First-principles data

[r2SCAN meta-GGA] YSc3Ni4 in P2_1/m, No. 11: charge-current spin polarization P_j (majority spin positive) = 0.00 %, lowest intraband plasma frequency over all polarization directions = 2.16 eV, ħω_p (largest principal component) = 3.47 eV, ρ_0λ = 16.5 10⁻¹⁶ Ω m², resistivity–mean free path product along the most favorable axis = 12.9 10⁻¹⁶ Ω m², resistivity–mean free path product along the least favorable axis = 30.4 10⁻¹⁶ Ω m²
[r2SCAN meta-GGA] Hf2ZnAl5 in Pbam, No. 55: charge-current spin polarization P_j (majority spin positive) = 0.00 %, lowest intraband plasma frequency over all polarization directions = 5.26 eV, ħω_p (largest principal component) = 5.40 eV, ρ_0λ = 14.9 10⁻¹⁶ Ω m², resistivity–mean free path product along the most favorable axis = 14.6 10⁻¹⁶ Ω m², resistivity–mean free path product along the least favorable axis = 15.3 10⁻¹⁶ Ω m²
[r2SCAN meta-GGA] Co5Al3 in Cmmm: charge-current spin polarization P_j (majority spin positive) = 99 %, lowest intraband plasma frequency over all polarization directions = 4.34 eV, ħω_p (largest principal component) = 4.97 eV, ρ_0λ = 16.1 10⁻¹⁶ Ω m², resistivity–mean free path product along the most favorable axis = 14.8 10⁻¹⁶ Ω m², resistivity–mean free path product along the least favorable axis = 18.3 10⁻¹⁶ Ω m²
[r²SCAN+rVV10] Li2RhCu in Pmmm, No. 47: charge-current spin polarization P_j (majority spin positive) = 0.00 %, RMS Fermi velocity v_F,rms = 6.46 10⁵ m/s, lowest intraband plasma frequency over all polarization directions = 2.85 eV, ρ_0λ = 10.8 10⁻¹⁶ Ω m², resistivity–mean free path product along the most favorable axis = 7.5 10⁻¹⁶ Ω m², resistivity–mean free path product along the least favorable axis = 29.6 10⁻¹⁶ Ω m²
[r2SCAN meta-GGA] Li2MgAl5 in I4/mmm: charge-current spin polarization P_j (majority spin positive) = 0.00 %, lowest intraband plasma frequency over all polarization directions = 7.36 eV, ħω_p (largest principal component) = 7.99 eV, ρ_0λ = 9.2 10⁻¹⁶ Ω m², resistivity–mean free path product along the most favorable axis = 8.8 10⁻¹⁶ Ω m², resistivity–mean free path product along the least favorable axis = 10.1 10⁻¹⁶ Ω m²
[r2SCAN meta-GGA] RhCuBe2 in P4/mmm, No. 123: charge-current spin polarization P_j (majority spin positive) = 0.00 %, lowest intraband plasma frequency over all polarization directions = 5.52 eV, ħω_p (largest principal component) = 7.21 eV, ρ_0λ = 9.4 10⁻¹⁶ Ω m², resistivity–mean free path product along the most favorable axis = 8.1 10⁻¹⁶ Ω m², resistivity–mean free path product along the least favorable axis = 13.9 10⁻¹⁶ Ω m²
[r2SCAN meta-GGA] NiPdAl2 in P4/mmm, No. 123: charge-current spin polarization P_j (majority spin positive) = 0.00 %, lowest intraband plasma frequency over all polarization directions = 7.15 eV, ħω_p (largest principal component) = 7.45 eV, ρ_0λ = 8.3 10⁻¹⁶ Ω m², resistivity–mean free path product along the most favorable axis = 8.1 10⁻¹⁶ Ω m², resistivity–mean free path product along the least favorable axis = 8.7 10⁻¹⁶ Ω m²
[r2SCAN meta-GGA] Lu6Cu23 in Fm-3m, No. 225: charge-current spin polarization P_j (majority spin positive) = 0.00 %, lowest intraband plasma frequency over all polarization directions = 3.93 eV, ħω_p (largest principal component) = 3.93 eV, ρ_0λ = 13.7 10⁻¹⁶ Ω m², resistivity–mean free path product along the most favorable axis = 13.7 10⁻¹⁶ Ω m², resistivity–mean free path product along the least favorable axis = 13.7 10⁻¹⁶ Ω m²